Simulation summary

Task: estimate the HSE06 on r²SCAN geometries result for interstitial N at the Frank partial of vacancy type in Si (space group Fd-3m, No. 227) (Burgers vector 1/3⟨111⟩, line along ⟨110⟩, fault plane (111), core structure: 5/7 ring, with every atom fourfold, one defect per 15.4 Å of line) (remark: the same calculation in r2SCAN missed its lab check).
Answer: binding energy to the dislocation in charge state 0 (positive = attractive) 2.49 eV, binding energy to the dislocation in charge state +1 (positive = attractive) 2.37 eV and binding energy to the dislocation in charge state -1 (positive = attractive) 2.56 eV

Q: What does DFT-r2SCAN give for Al on Si's site at the C core of the basal 90° Shockley partial in SiC (space group P63mc) (4H polytype, Burgers vector 1/3⟨1-100⟩, line along ⟨11-20⟩, glide plane (0001), core structure: glide set, with the single-period reconstruction, one defect per 12.3 Å of line) (remark: this method missed its lab check in Si)?
A: The defect–dislocation interaction energy, attraction counted as positive, Fermi energy 0.51 eV above the valence band edge is 0.48 eV and the defect–dislocation interaction energy, attraction counted as positive, Fermi energy 2.07 eV above the valence band edge is 0.48 eV.

Task: estimate the DFT-r2SCAN result for Si substituting for Al at the Al core of a 30° Shockley partial in AlAs (space group F-43m, No. 216) (Burgers vector 1/6⟨112⟩, line along ⟨110⟩, glide plane (111), core structure: glide set, with its core atoms paired along the line, one defect per 16.1 Å of line) (remark: this method missed its lab check in Si; includes the potential of a charged line, which depends on the cell).
Answer: binding energy to the dislocation in charge state +1 (positive = attractive) 1.10 eV

Task: estimate the dielectric-dependent r²SCAN hybrid on r²SCAN geometries result for Ga on Ge's site at the 90° Shockley partial in Ge (space group Fd-3m) (Burgers vector 1/6⟨112⟩, line along ⟨110⟩, glide plane (111), core structure: glide set, with the single-period reconstruction, one defect per 16.1 Å of line) (remark: the same calculation in r2SCAN missed its lab check in Si; an electronic state is unsure).
Answer: binding energy to the dislocation in charge state -1 (positive = attractive) 0.23 eV

Task: estimate the dielectric-dependent r²SCAN hybrid on r²SCAN geometries result for As on P's site at the P core of the 90° Shockley partial in InP (space group F-43m) (Burgers vector 1/6⟨112⟩, line along ⟨110⟩, glide plane (111), core structure: glide set, with the double-period reconstruction, one defect per 16.7 Å of line) (remark: the same calculation in r2SCAN missed its lab check in Si).
Answer: binding energy to the dislocation in charge state 0 (positive = attractive) 0.10 eV